According to r2SCAN+U, NaMnVF$_7$ (space group Cc) has a mass density of 2.84 g cm⁻³.

At the r2SCAN level, pyrochlore Y2Hf2O7 (space group Fd-3m) shows a net magnetic moment μ of 0.00 μ_B/atom.

According to r2SCAN+U, Mn3W2O8 (space group C2/c) has a net magnetic moment μ of 0.00 μ_B/atom.

At the r2SCAN+U level, Ni$_7$Fe$_{22}$O$_{40}$ (space group C2) shows a K$_0$ of 190 GPa.

According to r2SCAN, Co$_2$PdSb$_2$ (space group Immm) has an average volume per atom of 19.1 Å³/atom.

At the PBEsol+DMFT at 600 K with a fixed double counting, paramagnetic level, V$_3$MnFe$_2$ (space group P4/mmm) (double counting: fixed, bands: pbesol, kelvin: 600) shows a gap in the paramagnetic DMFT spectral function of 0.0 eV, a DFT+DMFT mass enhancement factor of 2.06, a linear specific-heat coefficient γ (DMFT, per f.u.) of 60.8 mJ/(mol K²), a largest dynamically screened local magnetic moment along a single axis in the paramagnetic phase (DMFT) of 0.94 μ_B and a maximum instantaneous local moment along a single axis (DMFT) of 2.01 μ_B.

At the r2SCAN level, InMo$_2$N$_3$ (space group P$\bar{6}$m2) shows an E$_{form}$ of -0.38 eV/atom.

According to r2SCAN, Co2GeS4 (space group Pnma) (remark: the magnetic order is undecided) has a net magnetic moment μ of 0.29 μ_B/atom.

According to r2SCAN+U, Fe$_3$AsO$_6$ (space group Cm) has an average volume per atom of 15.0 Å³/atom.

At the r2SCAN+rVV10 level, AlGeSe (space group P63mc) shows a shear modulus of elasticity of 23 GPa and a tensile modulus of 56 GPa.

According to G0W0@r2SCAN (with r2SCAN's spin-orbit coupling added), K$_2$TeSe$_2$ (space group Cmc2$_1$) has a computed E$_g$^dir (G0W0+SOC) of 1.71 eV and a computed E$_g$,dir − E$_g$ (G0W0+SOC) of 0.16 eV.

At the HSE06 level, BeZr$_2$O$_5$ (space group P2$_1$/c) shows a computed bandgap energy of 5.10 eV.

At the r2SCAN+U level, CuMgFeTiO5 (space group P21) shows a mass density of 4.45 g cm⁻³ and an energy above the lowest-energy combination of other phases of 81 meV atom⁻¹.

At the r2SCAN+rVV10 level, the (01$\bar{1}$8) AsTeCl surface (space group R3m) shows a specific surface energy of 0.35 J/m².

At the r2SCAN level, VAs (vanadium arsenide) (space group Cmcm) shows a site magnetic moment (max.) of 1.56 μ_B, a saturation magnetic polarisation J$_s$ of 0.00 T, an absolute DOS spin polarization at E$_F$ of 0.00 % and an energy of the lowest non-ferromagnetic order relative to the ferromagnetic state of -92 meV per magnetic atom.

According to r2SCAN, Co2Sn2Ge (space group Fmmm) has a net magnetic moment μ of 0.00 μ_B/atom.

According to r2SCAN, Ir$_2$FeGa (space group Cmcm) has a net magnetic moment μ of 0.00 μ_B/atom.

According to HSE06, Ge2MoO7 (space group C2) has a computed minimum direct energy gap of 3.86 eV.

At the r2SCAN+rVV10 level, VSCl (space group P21/m) shows a layer exfoliation energy of 17.0 meV Å⁻².

According to r2SCAN, BaHf$_5$Sn$_3$ (space group Cmcm) has an E$_{form}$ of -0.35 eV/atom.

At the r2SCAN+U level, pyroxmangite (manganese metasilicate) shows a K$_0$ of 99 GPa. Experiment gives MnSiO3 (clinopyroxene P21/c) a bulk modulus of 102 GPa.

According to r2SCAN+rVV10, TaNF2 (space group P21/c) has a computed minimum direct energy gap of 2.89 eV.

According to r2SCAN, the (1 0 1) YCo$_2$Cu$_3$ surface (space group Pmma) has a specific surface energy of 1.53 J/m².

At the r2SCAN level, Ba$_2$MnAlN$_3$ (space group P$\bar{1}$) shows a computed bandgap energy of 0.77 eV.

According to r2SCAN+U+rVV10, CuSiO$_3$ (copper metasilicate) (space group Amm2) has a site magnetic moment (max.) of 0.74 μ_B, a saturation magnetic polarisation J$_s$ of 0.00 T and an energy of the lowest non-ferromagnetic order relative to the ferromagnetic state of -7 meV per magnetic atom.

According to r2SCAN, Cd$_4$Nb$_2$O$_9$ (space group P3c1) has a mass density of 6.76 g cm⁻³ and an atomization energy per atom of 4.89 eV/atom.

At the HSE06+D3 level, InVTe$_3$ (space group P2$_1$/m) shows an average volume per atom of 27.8 Å³/atom.

According to r2SCAN+U, CoNbF$_6$ (space group P$\bar{1}$) has an E$_{form}$ of -2.92 eV/atom.

According to r2SCAN+rVV10, GaNbWS$_5$ (space group P1) has an E$_{form}$ of -0.99 eV/atom.

According to HSE06, Li$_6$ZnV$_3$O$_3$H$_6$F$_{23}$ (space group P3) has a computed bandgap energy of 4.97 eV.

At the r2SCAN+rVV10 level, K3P11 (space group Pbcn) shows a K$_0$ of 16 GPa.

According to HSE06, Y$_2$ScZrO$_5$N (space group P1) has a computed bandgap energy of 4.71 eV.